DFT results

* dissociation of CH3CHCHC* into CH2CHCHC* and H* on the Si-terminated TiSi(210) surface (lattice parameters b < c < a): harmonic transition-state theory on rev-vdW-DF2 (remark: this method missed its lab check on barriers) log10 of the forward rate constant in s⁻¹ (200 °C) 3.8, log10 of the forward rate constant in s⁻¹ (300 °C) 5.3, log10 of the forward rate constant in s⁻¹ (400 °C) 6.3, log10 of the backward rate constant in s⁻¹ (300 °C, per site at unit coverages) 8.3
* reaction of adsorbed N2H4 with adsorbed O to give adsorbed NH2NH and adsorbed OH on Ru(0001) pre-covered with 9.8 O atoms per nm², cell cross-section 1.02 nm^2: harmonic transition-state theory on rev-vdW-DF2 (remark: this method missed its lab check on clean surfaces' barriers; the layer rearranges into a higher form than its reference, and a lower one may exist) log10 of the forward rate constant in s⁻¹ (200 °C, per site at unit coverages) 5.8, log10 of the forward rate constant in s⁻¹ (300 °C, per site at unit coverages) 6.9, log10 of the forward rate constant in s⁻¹ (400 °C, per site at unit coverages) 7.8, log10 of the backward rate constant in s⁻¹ (300 °C, per site at unit coverages) 4.9
* carbon-depositing step CH3C* → CH3* + C* on silicon-terminated Mo3Si(110): harmonic transition-state theory on rev-vdW-DF2 (remark: this method missed its lab check on barriers) log10 of the forward rate constant in s⁻¹ (200 °C) -5.6, log10 of the forward rate constant in s⁻¹ (300 °C) -2.4, log10 of the forward rate constant in s⁻¹ (400 °C) -0.1, log10 of the backward rate constant in s⁻¹ (300 °C, per site at unit coverages) 3.2
* the reaction AlHI* → AlH* + I* on Al/Co-terminated CoAl(110): harmonic transition-state theory on RPBE//rev-vdW-DF2 log10 of the forward rate constant in s⁻¹ (200 °C) 3.7, log10 of the forward rate constant in s⁻¹ (300 °C) 5.2, log10 of the forward rate constant in s⁻¹ (400 °C) 6.2, log10 of the backward rate constant in s⁻¹ (300 °C, per site at unit coverages) 6.9
* Al(CH3)Br2(ads) → AlBr2(ads) + CH3(ads) on Mo(111): harmonic transition-state theory on optB88-vdW//rev-vdW-DF2 (remark: the same calculation in rev-vdW-DF2 missed its lab check on barriers) log10 of the forward rate constant in s⁻¹ (200 °C) 6.6, log10 of the forward rate constant in s⁻¹ (300 °C) 7.6, log10 of the forward rate constant in s⁻¹ (400 °C) 8.3, log10 of the backward rate constant in s⁻¹ (300 °C, per site at unit coverages) 8.1, log10 of the reaction probability per collision from the gas (300 °C) 0.0
* the reaction BO* → B* + O* on Ru/Si-terminated CsCl-type RuSi(110): harmonic transition-state theory on rev-vdW-DF2 (remark: this method missed its lab check on barriers; the surface itself rearranges) log10 of the forward rate constant in s⁻¹ (200 °C) -12.3, log10 of the forward rate constant in s⁻¹ (300 °C) -8.1, log10 of the forward rate constant in s⁻¹ (400 °C) -5.2, log10 of the backward rate constant in s⁻¹ (300 °C, per site at unit coverages) 4.3
* dissociation of adsorbed NH2NH into adsorbed NHNH and H on F-precovered Ir(111) (13.6 F atoms per nm²), cell cross-section 1.03 nm^2: harmonic transition-state theory on RPBE//rev-vdW-DF2 (remark: the barrier may be too high, as the path starts above the reactants' lowest state) log10 of the forward rate constant in s⁻¹ (200 °C) 0.8, log10 of the forward rate constant in s⁻¹ (300 °C) 3.0, log10 of the forward rate constant in s⁻¹ (400 °C) 4.6, log10 of the backward rate constant in s⁻¹ (300 °C, per site at unit coverages) 6.9
* the reaction CH3CHCHCCH* → CH3CCHCCH* + H* on Al/Ir-terminated IrAl(110): harmonic transition-state theory on r2SCAN+rVV10//rev-vdW-DF2 (remark: the same calculation in rev-vdW-DF2 missed its lab check on barriers) log10 of the forward rate constant in s⁻¹ (200 °C) 6.5, log10 of the forward rate constant in s⁻¹ (300 °C) 7.8, log10 of the forward rate constant in s⁻¹ (400 °C) 8.6, log10 of the backward rate constant in s⁻¹ (300 °C, per site at unit coverages) 3.4, log10 of the reaction probability per collision from the gas (300 °C) 0.0
* surface reaction SiH2N(C(CH3)(NCH3))(CH3)(ads) → Me-amd(ads) + SiH2(ads) on CoSi(100) (Co/Si termination), Me-amd: N,N'-dimethylacetamidinate: harmonic transition-state theory on RPBE//rev-vdW-DF2 log10 of the forward rate constant in s⁻¹ (200 °C) 11.1, log10 of the forward rate constant in s⁻¹ (300 °C) 11.4, log10 of the forward rate constant in s⁻¹ (400 °C) 11.6, log10 of the backward rate constant in s⁻¹ (300 °C, per site at unit coverages) 7.9
* SiI3CH3* → SiI2CH3* + I* on C49 TiSi2(021) (Si-terminated, a < c < b setting): harmonic transition-state theory on optB88-vdW//rev-vdW-DF2 (remark: the same calculation in rev-vdW-DF2 missed its lab check on barriers) log10 of the forward rate constant in s⁻¹ (200 °C) 12.0, log10 of the forward rate constant in s⁻¹ (300 °C) 12.1, log10 of the forward rate constant in s⁻¹ (400 °C) 12.1, log10 of the backward rate constant in s⁻¹ (300 °C, per site at unit coverages) -0.2, log10 of the reaction probability per collision from the gas (300 °C) -0.2
* splitting of surface-bound CH3N into surface-bound CH3 and one nitrogen adatom on the hafnium/nitrogen-terminated (100) face of HfN: harmonic transition-state theory on rev-vdW-DF2 (remark: this method missed its lab check on barriers; the program warned about an electronic state) log10 of the forward rate constant in s⁻¹ (200 °C) -8.9, log10 of the forward rate constant in s⁻¹ (300 °C) -5.3, log10 of the forward rate constant in s⁻¹ (400 °C) -2.7, log10 of the backward rate constant in s⁻¹ (300 °C, per site at unit coverages) -1.4
* the reaction CHCCHCHC* → CCHCHC* + CH* on Rh(111): harmonic transition-state theory on r2SCAN+rVV10//rev-vdW-DF2 (remark: the same calculation in rev-vdW-DF2 missed its lab check on barriers; the slab's lower magnetic state isn't used) log10 of the forward rate constant in s⁻¹ (200 °C) 4.5, log10 of the forward rate constant in s⁻¹ (300 °C) 5.9, log10 of the forward rate constant in s⁻¹ (400 °C) 6.9, log10 of the backward rate constant in s⁻¹ (300 °C, per site at unit coverages) 0.6
* the reaction SiH2I2* → SiHI2* + H* on Si-terminated NbSi2(10-12): harmonic transition-state theory on r2SCAN+rVV10//rev-vdW-DF2 (remark: the same calculation in rev-vdW-DF2 missed its lab check on barriers; an adsorbate has partly split; it probably has a faster way to split; no saddle, as the path falls straight to the products; further bonds break past the saddle) log10 of the forward rate constant in s⁻¹ (200 °C) 11.7, log10 of the forward rate constant in s⁻¹ (300 °C) 11.9, log10 of the forward rate constant in s⁻¹ (400 °C) 12.1
* reaction Al(C2H5)2(MeCp)* → Al(C2H5)2* + (MeCp)* on Al/Sc-terminated Al3Sc(111): harmonic transition-state theory on RPBE//rev-vdW-DF2 log10 of the forward rate constant in s⁻¹ (200 °C) 11.7, log10 of the forward rate constant in s⁻¹ (300 °C) 11.9, log10 of the forward rate constant in s⁻¹ (400 °C) 12.0, log10 of the backward rate constant in s⁻¹ (300 °C, per site at unit coverages) 1.8, log10 of the reaction probability per collision from the gas (300 °C) -7.9
* C2H5(a) → CH3CH(a) + H(a) on the Si-terminated (10-12) face of TaSi2: harmonic transition-state theory on r2SCAN+rVV10//rev-vdW-DF2 (remark: the same calculation in rev-vdW-DF2 missed its lab check on barriers) log10 of the forward rate constant in s⁻¹ (200 °C) 5.1, log10 of the forward rate constant in s⁻¹ (300 °C) 6.5, log10 of the forward rate constant in s⁻¹ (400 °C) 7.5, log10 of the backward rate constant in s⁻¹ (300 °C, per site at unit coverages) 7.8
* MoF2* + H* → MoF* + HF* on the Si-terminated (10-11) surface of hexagonal MoSi2: harmonic transition-state theory on r2SCAN+rVV10//rev-vdW-DF2 (remark: the same calculation in rev-vdW-DF2 missed its lab check on barriers; the saddle is only one stage's, and another may be higher; DFT didn't follow the whole path) log10 of the forward rate constant in s⁻¹ (200 °C, per site at unit coverages) -1.0, log10 of the forward rate constant in s⁻¹ (300 °C, per site at unit coverages) 1.7, log10 of the forward rate constant in s⁻¹ (400 °C, per site at unit coverages) 3.6, log10 of the backward rate constant in s⁻¹ (300 °C, per site at unit coverages) 9.1